DFT results

| crystal | case | method | remark | ε(+6/+4) − E_VBM, a-InGaZn4O7 [eV] |
|---|---|---|---|---|
| C substituting for O near the a-Al2O3/a-InGaZn4O7 interface | a-InGaZn4O7 side of interface 1, d = 1.9 Å | TASK | one site in one model; a metastable level in HSE06; the glass itself may hold the carrier; includes a wider rearrangement of the stack; an unsure charge correction; the same calculation in HSE06 missed its lab check | 1.98 |